DFT results

Task: estimate the r2SCAN+rVV10 result for TiZrSnSe6 [Cm].
Answer: mean bond length between the Sn site and its 6 nearest neighbours 2.705 angstrom

Task: estimate the r²SCAN result for Sn5S2Se2Te [C2/m].
Answer: mean bond length between the Sn site and its 6 nearest neighbours 3.022 angstrom

Task: estimate the rev-vdW-DF2 result for SnZrHf2Se8 [C2/m].
Answer: mean bond length between the Sn site and its 6 nearest neighbours 2.749 angstrom

Q: What does rev-vdW-DF2 give for Sn2ZrHfSe2Te6 [Pm]?
A: The mean bond length between the Sn site and its 6 nearest neighbours is 2.935 angstrom.

Q: What does r²SCAN give for SnGeO4 [P21/c]?
A: The mean bond length between the Sn site and its 6 nearest neighbours is 2.051 angstrom.

Q: What does HSE06 give for K2CaSnSe4 [P2/m]?
A: The mean bond length between the Sn site and its 6 nearest neighbours is 2.764 angstrom.

Q: What does PBEsol give for In2SnF6 [C2/m]?
A: The mean bond length between the Sn site and its 6 nearest neighbours is 1.989 angstrom.